compound  system  theory  remark  lowest harmonic frequency in the band [cm-1]  highest harmonic frequency in the band [cm-1]  ν̃_harm (E ⊥ surface) [cm-1]  harmonic wavenumber for an electric field parallel to the surface [cm-1]
Q³ α-cristobalite SiO2(101) surface (4.9 SiOH nm⁻²)  band of the Si-O stretch of OH bonded to Si (mixed with the bend of OH bonded to Si; motion of the slab's own bonds; 8 modes per cell) at the reacting site before the step O-H* + HfCl4 → O-HfCl3* + HCl, slab model with a cell area of 1.6 nm²  r2SCAN+rVV10  such values missed their lab check in r2SCAN+rVV10  890  957  926  914